Calculated properties

When K2RbCsSe2 (P4mm) is calculated with hybrid DFT (HSE06) (remark: doubtful: it includes the strain energy of another functional's geometry), the formation energy per atom is -1.16 eV atom⁻¹.

We ran r2SCAN+SOC on W4Cu (I4/m) and found that its formation energy per atom is 0.33 eV atom⁻¹.

We ran SevenNet-l3i5 (machine-learned potential) on In4Ni2Y (I4/mmm) and found that its formation energy per atom is -0.11 eV atom⁻¹.

When TlK2AsCl6 (R3) is calculated with MACE-MPA-0 (machine-learned potential), the formation energy per atom is -1.39 eV atom⁻¹.

When Al5As4Sb (I-4m2) is calculated with DFT (r2SCAN), the formation energy per atom is -0.54 eV atom⁻¹.

When YAg5Sb (P4/mmm) is calculated with SevenNet-0 (machine-learned potential) (remark: doubtful: it relaxed to a cell whose proportions differ from the given one's by over 8%), the formation energy per atom is -0.08 eV atom⁻¹.

When Co3WTi4 (P4/mmm) is calculated with hybrid DFT (HSE06), the formation energy per atom is -0.06 eV atom⁻¹.

When Cu3Ti3SiGe2 (P-62m) is calculated with PET-OMat-S (machine-learned potential), the formation energy per atom is -0.45 eV atom⁻¹.

When TaB2 (P63/mmc) is calculated with DFT (PBEsol), the formation energy per atom is -0.71 eV atom⁻¹. In experiments on TaB2 (hexagonal, P6/mmm), the formation enthalpy is -209.2 kJ/mol, or -0.7227 eV/atom (298 K).

We ran SevenNet-0 (machine-learned potential) on Cu2Pt4Sc2B (I4/mmm) and found that its formation energy per atom is -0.84 eV atom⁻¹.

When Nb3TiC2Sn2 (P3m1) is calculated with hybrid DFT (HSE06) (remark: doubtful: it includes the strain energy of another functional's geometry), the formation energy per atom is -0.62 eV atom⁻¹.

When Ga2Ni4ZrSc (P-6m2) is calculated with MACE-MPA-0 (machine-learned potential), the formation energy per atom is -0.59 eV atom⁻¹.

We ran hybrid DFT (HSE06) on CuScS2 (P-421m) and found that its formation energy per atom is -1.49 eV atom⁻¹.

We ran RPA@r2SCAN on AlCuPt2 (P4/mmm) and found that its formation energy per atom is -0.73 eV atom⁻¹.

We ran AM05 on ZnPdPtHf (I-4m2) and found that its formation energy per atom is -0.82 eV atom⁻¹.

When ZnZr3Ti2 (P4/mmm) is calculated with WC, the formation energy per atom is -0.05 eV atom⁻¹.

We ran TM on AuAsSe (Cm) (remark: doubtful: it includes the strain energy of another functional's geometry) and found that its formation energy per atom is 0.07 eV atom⁻¹.

We ran SOGGA on HfGe2 (Fddd) and found that its formation energy per atom is -0.61 eV atom⁻¹.

When BaCu2Si (R-3m) is calculated with DFT (r2SCAN), the formation energy per atom is -0.30 eV atom⁻¹.

We ran DFT (PBEsol) on YAgSSe (Cmm2) and found that its formation energy per atom is -1.31 eV atom⁻¹.

When TiCu2 (P4/nmm) is calculated with r2SCAN+rVV10, the formation energy per atom is -0.06 eV atom⁻¹.

We ran hybrid DFT (HSE06) on MgBa3O4 (Pm-3m) and found that its formation energy per atom is -2.23 eV atom⁻¹.

When Nb6CN5 (P-3m1) is calculated with mBEEF, the formation energy per atom is -0.93 eV atom⁻¹.

When Ba3Sr5Sn16 (Pm) is calculated with mBEEF (remark: doubtful: it includes the strain energy of another functional's geometry), the formation energy per atom is -0.51 eV atom⁻¹.